Simulation summary

According to r²SCAN+rVV10, BaMn2OTe2 (space group Pmmn) has a bulk modulus of 41 GPa.
According to G₀W₀@HSE06 with spin-orbit coupling, GeSiSe2 (space group P21/m) (start: HSE06) has a G₀W₀ margin of the topological class of 0.69 eV and a signed inversion gap at the G0W0 level (negative when bands are inverted) of 0.69 eV.
At the HSEsol level, the niobium molybdenum oxide Nb8Mo6O7 (space group P4/mmm, #123) shows a total magnetic moment per atom of 0.00 Bohr magnetons per atom.
At the r²SCAN+U level, MnFeF5 (space group C2/c) (remark: without LO-TO splitting) shows a highest phonon wavenumber at q = 0 (without LO–TO splitting) of 598 1/cm.
According to r²SCAN+rVV10, the (10-10) surface of CaMgTe2 (space group P-3m1) has a surface energy σ of 0.62 J/m^2.
According to PBEsol, the titanium germanide TiGe3 (space group Pm-3m, #221) has a volumetric mass density of 6.71 g cm⁻³, an energy above the lowest-energy combination of other phases of 339 meV per atom and a DOS at the Fermi level of 0.78 per eV per atom.
At the Boltzmann equation in r²SCAN level, ordered Ga0.75Al1.25O3 (space group R3, #146) (temperature: 300) shows an orientation-averaged phonon thermal conductivity at 300 K from r²SCAN Boltzmann transport calculations of 13.89 W m-1 K-1, a minimum over directions of the r2SCAN lattice thermal conductivity (LTC) at 300 K of 12.9 W m-1 K-1, a r2SCAN Boltzmann-transport lattice thermal conductivity anisotropy (highest/lowest direction) at 300 K of 1.23, an average phonon linewidth-to-frequency ratio at 300 K from the Boltzmann transport equation with r2SCAN of 1.15 % and a r2SCAN BTE coherent share of κ_lat at 300 K of 5.28 %.
At the r2SCAN level, BHf2NaO2 (space group P-3m1, #164) shows a total magnetic moment per atom of 0.00 Bohr magnetons per atom.